DFT results

- BeK2GeCl6 in R3, No. 146: r2SCAN meta-GGA K0 9 GPa
- ordered W0.6Mo0.4Si2 in I4/mmm, No. 139: DFT (PBEsol) K0 227 GPa
- Sn2Au2Sr3 in C2/m, No. 12: DFT (PBEsol) K0 43 GPa
- SrCaRu2Pb4O12 in P-1: SevenNet-l3i5 (machine-learned potential) K0 82 GPa
- ScInSi2O7 in Imma: r2SCAN meta-GGA K0 264 GPa
- wolframite-type TaGaO4: SevenNet-0 (machine-learned potential) K0 185 GPa
- Ta3Mo2 in I4/mmm: EAM (force field) K0 211 GPa
- Ru2Ni2Cu in I4/mmm: DFT (PBEsol) K0 250 GPa
- WVO4 in I41md: DFT (PBEsol) K0 260 GPa
- MnSc2MgO6 in R-3, No. 148: DFT (PBEsol) K0 142 GPa
- NiVLaP2 in I-4m2, No. 119: DFT (PBEsol) K0 108 GPa
- Al2SnTe in I-42d: r2SCAN meta-GGA K0 47 GPa
- VGe2 in P6222, No. 180: HSE06 hybrid DFT K0 160 GPa
- Pt2CoPdNi4Si4 in I4mm: PET-OMat-S (machine-learned potential) K0 200 GPa
- Cd4S2TeSe in I-4: HSE06 hybrid DFT K0 52 GPa
- chalcopyrite CuBS2: MACE-MPA-0 (machine-learned potential) K0 107 GPa
- RhIr2CoY2 in C2/m, No. 12: r2SCAN meta-GGA K0 184 GPa
- Ir2SrSi2 in P4/nmm, No. 129: DFT (PBEsol) K0 152 GPa
- CrMo2VN4 in P-6m2, No. 187: MACE-MPA-0 (machine-learned potential) K0 382 GPa
- Cu6La2Sr in P6/mmm, No. 191: DFT (PBEsol) K0 67 GPa
- ZrTi2Fe2Cu in I4mm: PET-OMat-S (machine-learned potential) K0 142 GPa
- Sr3Bi2 in R-3c: MACE-MPA-0 (machine-learned potential) K0 23 GPa
- Ni3HfGe2 in P63/mmc, No. 194: SevenNet-0 (machine-learned potential) K0 158 GPa
- CdAg2SiS3Se in Cm, No. 8: MACE-MPA-0+D3(BJ) (machine-learned potential) K0 53 GPa
- PdMoHf2 in Fm-3m, No. 225: DFT (PBEsol) K0 177 GPa
- CdScCsCl6 in P312, No. 149: DFT (PBEsol) K0 16 GPa
- InAgMgCaSe4 in I-4, No. 82: PET-MAD-S 1.6 (machine-learned potential) K0 43 GPa
- AlCoTaLi in F-43m, No. 216: PET-OMat-S+D3(BJ) (machine-learned potential) K0 163 GPa
- stannite CdCu2GeS4: DFT (PBEsol) K0 81 GPa
- ZrPtSe4 in C2/m: rVV10 K0 34 GPa
- Zn2CaCs2Se3S in Cm, No. 8: r2SCAN meta-GGA K0 28 GPa
- IrTiHf2O8 in Cmm2, No. 35: DFT (PBEsol) (remark: doubtful) K0 239 GPa